compound  space group  method  result
ZrTi2In4  I4/mmm  DFT-r2SCAN  magnetic moment 0.20 μB per atom
tetragonal niobium rhodium indium antimonide Nb₂Rh₂InSb  I4̄2d  r²SCAN with spin–orbit coupling  r2SCAN band gap with spin-orbit coupling 0.44 eV